DFT results

When orthorhombic Ta3Ti5Si8 (Pmm2, #25) is calculated with DFT-PBE, the lattice constant a is 3.582 Å, the lattice constant b is 7.568 Å, the lattice constant c is 8.937 Å, the density is 6.902 g/cm³ and the mean distance to the nearest neighbour is 2.604 Å.

When RuRhAl2 (Fm-3m) is calculated with DFT-PBE, the density is 7.950 g/cm³, the mean distance to the nearest neighbour is 2.596 Å, the lattice constant a is 5.995 Å and the mean distance from the Rh site to its 8 nearest neighbours is 2.596 Å.

We ran GFN1-xTB (tight binding) on tetragonal InAl2P2As (I-4m2, #119) and found that its bulk modulus is 69 GPa.

When cubic SnZrO3 (Pm-3m, #221) is calculated with DFT-PBEsol, the Poisson's ratio (Hill average) is 0.303, the longitudinal speed of sound in a polycrystal is 6.708 km/s, the transverse speed of sound in a polycrystal is 3.563 km/s and the elastic Debye temperature is 491.1 K.